Simulation summary

Ba3SiO (Pnma, No. 62), S_O center, 1 out of 8
functional: HSE06
remark: doubtful: it includes the strain energy of another functional's geometry
substitutional energy: 1.44 eV